IrGe$_4$ (P3$_1$21), $\mathrm{Re_{Ge}}$ center (site 2 of 3), on 1 of 24 sublattice sites / PBEsol / substitution energy: 2.4 eV
Hf$_2$N (001) surface (Pnnm), slab thickness = 8.0 Å / LDA+SOC / work function: 3.5 eV
Fe$_2$Pt$_4$Pd$_3$ (001) surface (C2/m), slab thickness = 15.4 Å / SevenNet-0 (machine-learned potential) / surface energy: 1.4 J/m²
Rh$_7$Ga (Fm-3m), $\mathrm{Cd_{Ga}}$ center, on 1 of 4 sublattice sites / r²SCAN+D3(BJ)-ATM / density of states within about 0.4 eV of the Fermi level: 0.989 states/eV per atom
Co5Ni (P-62m), (10-10) surface, 7.4 Å film / PBEsol / surface energy: 3.1 J/m²
RhCo$_2$Al$_4$ (R-3m), neutral $\mathrm{Va_{Co}}$ center, 28-site supercell, all Δμ = 0 relative to the elemental phases / optB88-vdW (remark: doubtful: it includes the strain energy of another functional's geometry) / formation energy: 0.8 eV
MgGa2, (0001) film, about 10 Å thick, with Al for the outermost Ga / TASK (remark: doubtful) / density of states within about 0.2 eV of the Fermi level: 0.392 states/eV per atom
Ag$_5$F$_6$ (010) surface (C2/m), slab thickness = 4.9 Å / HISS / calculated band gap: 0.0 eV
IrSi (P21/c), (010) surface, 15.9 Å film / HISS / density of states within about 0.2 eV of the Fermi level: 0.137 states/eV per atom
AuIn$_6$Bi$_2$ (P2/m) / r2SCAN / shortest distance between two atoms: 2.824 Å
HfZr$_2$Ga$_2$ (P4/mbm) / r²SCAN-L / density of states within about 0.4 eV of the Fermi level: 1.016 states/eV per atom
Rb$_2$ZrCl$_4$Br$_2$ (C2/m) / HSE06 (remark: doubtful) / mean electron effective mass: 2.17 electron masses
SnS (P212121), (001) surface, 19.4 Å film / HSE06 (remark: doubtful: the cells may differ in a second way, such as a distortion that only some of them made, so their differences needn't come from the stated change) / ionization potential: 4.5 eV [observed: SnS (Pnma): ionisation energy 4.71 eV (single crystal, 300 K, XPS)]
Ga$_5$NP$_4$ (Imm2) / PET-MAD-S 1.6 (machine-learned potential) / volume: 18 Å³ per atom
Pd3CuZn (Cmcm), neutral Zn vacancy, 30-atom cell / r2SCAN / mean outward shift of the defect site's first shell of neighbours: -0.043 Å / largest shift of a host atom: 0.070 Å
CsMgInAs$_2$ (010) surface (C2/m), slab thickness = 8.8 Å / vdW-DF-cx (remark: doubtful: it includes the strain energy of another functional's geometry) / surface energy: 0.5 J/m²
MnAg$_3$Se$_4$ (100) surface (I-42m), slab thickness = 11.7 Å / HSE06 / largest spin moment on one atom: 3.920 μB
Sb$_3$As$_5$Te$_6$ (Pm) / r2SCAN / calculated band gap: 0.0 eV
Fe$_2$Ge (P-62m) / PET-OMat-S (machine-learned potential) / lowest optical phonon at the zone centre (negative if imaginary): 43.35 cm⁻¹
ScBiFe$_2$O$_6$ (R3), $\mathrm{Co_{Fe}}$ center (site 2 of 2), 7.14% Co doping / r2SCAN / lattice constant a: 5.384 Å / lattice constant c: 13.97 Å / mean distance from the doped site to its 6 nearest neighbours: 1.965 Å / change in volume per atom: -0.918 %
CsNa$_2$Bi (Fm-3m) / SevenNet-l3i5 (machine-learned potential) / formation energy: -0.3 eV per atom
La2NBi (P4/nmm), (100) surface, 4.8 Å film / BEEF-vdW / ionization potential: 3.4 eV
CuGa$_2$AsSe$_2$ (010) surface (Cmc2$_1$), slab thickness = 6.8 Å / PBEsol+D3 (remark: doubtful: it includes the strain energy of another functional's geometry) / surface energy: 0.5 J/m²
Zr$_2$TiAl (110) surface (Fm-3m), slab thickness = 9.5 Å / HSEsol / calculated band gap: 0.0 eV
ordered Cd$_{0.8}$Hg$_{0.2}$S$_{0.8}$Se$_{0.2}$ (P1) / AM05 / calculated widest gap near the Fermi level: 0.643 eV / calculated gap between filled and empty levels: 0.643 eV
YCrO$_4$F (C2/m), $\mathrm{Br_{O}}$ center (site 1 of 3), on 1 of 16 sublattice sites / HSE06 / lattice constant a: 9.145 Å / lattice constant b: 7.132 Å / lattice constant c: 6.932 Å / mean distance from the doped site to its nearest neighbour: 2.280 Å / change in volume per atom: 3.998 %
CsCl-type MnPd, $\mathrm{Ir_{Pd}}$ center, on 1 of 16 sublattice sites / LDA / density of states within about 0.4 eV of the Fermi level: 0.674 states/eV per atom / net spin moment of the cell: 0.001 μB / largest spin moment on one atom: 3.709 μB
Bi$_3$AsSe$_2$ (010) surface (C2/c), slab thickness = 13.8 Å / HSE06 / density of states within about 0.2 eV of the Fermi level: 0.371 states/eV per atom
Rb$_2$Li$_2$PbO$_4$ (010) surface (C2/m), slab thickness = 5.1 Å / MACE-MPA-0 (machine-learned potential) / surface energy: 0.8 J/m²
LaPdGeN (P4/nmm), $\mathrm{C_{N}}$ center, on 1 of 8 sublattice sites / r2SCAN / lattice constant a: 3.981 Å / lattice constant c: 8.916 Å / mean distance from the doped site to its nearest neighbour: 1.898 Å / change in volume per atom: 0.591 %
Ga2O3 (Pbcn), (010) surface, 7.5 Å film / r2SCAN / surface energy: 1.7 J/m²
LaPt2Ge (Pnma), (001) surface, 8.8 Å film / HSE06 / density of states within about 0.2 eV of the Fermi level: 0.278 states/eV per atom